Computed values

SrLaNiTaO6 [F-43m, cubic]
functional: HSE
theoretical band gap: 4.80 eV

Sr5ZrTi4O15 [P4/mmm]
functional: r²SCAN
shortest Ti–O bond length: 1.92 Å
shortest Zr–O bond length: 1.98 Å
shortest Sr–O bond length: 2.75 Å